Q: What does EAM (force field) give for NiCuAl<sub>2</sub> [I-4m2] (remark: doubtful: it relaxed to a cell whose proportions differ from the given one's by over 8%)?
A: The compression modulus is 87 GPa.

Task: estimate the DFT (PBEsol) result for NaScSeTe [R3m].
Answer: compression modulus 41 GPa

Q: What does r2SCAN meta-GGA give for V<sub>2</sub>MoRu [Fm-3m]?
A: The compression modulus is 259 GPa.

Task: estimate the MACE-MPA-0+D3(BJ) (machine-learned potential) result for ordered Sr<sub>0.75</sub>Ca<sub>0.25</sub>O [Cmmm].
Answer: compression modulus 93 GPa

Q: What does MACE-MPA-0+D3(BJ) (machine-learned potential) give for barium aluminum tantalate [Fm-3m]?
A: The compression modulus is 170 GPa.

Q: What does r2SCAN meta-GGA give for Sc<sub>3</sub>Ni<sub>2</sub>Cd [P4/mmm]?
A: The compression modulus is 94 GPa.

Q: What does MACE-MPA-0 (machine-learned potential) give for Ca<sub>3</sub>Nb<sub>2</sub>O<sub>8</sub> [C2/m]?
A: The compression modulus is 79 GPa.

Q: What does DFT (PBEsol) give for LaCu<sub>2</sub>Sn<sub>3</sub> [P6/mmm]?
A: The compression modulus is 74 GPa.

Task: estimate the r2SCAN meta-GGA result for M'-lutetium tantalate [P2/c].
Answer: compression modulus 149 GPa

Q: What does DFT (PBEsol) give for ordered LaTe<sub>0.5</sub>S<sub>0.5</sub> [P6<sub>3</sub>/mmc]?
A: The compression modulus is 73 GPa.

Task: estimate the HSE06 hybrid DFT result for Ga<sub>3</sub>AlP<sub>2</sub>Sb<sub>2</sub> [Pmm2].
Answer: compression modulus 68 GPa

Task: estimate the DFT (PBEsol) result for NbNiIrPt [Pmmm].
Answer: compression modulus 284 GPa